Simulation summary

[HSE06] AgZn2GaS4 (C2): calculated band gap = 2.43 eV
[PBEsol] TaNb11 (Immm, no. 71), +1% biaxial strain in the (010) plane: calculated band gap = 0.00 eV
[GW (G₀W₀@PBE)] ScGaAl2O6 (P-3m1, no. 164), on the lattice of ScInAl2O6: calculated band gap = 4.66 eV
[HSE06] SrGaTaO5 (C2/c, no. 15), +1.5% uniaxial strain along [010], other dimensions held: calculated band gap = 5.13 eV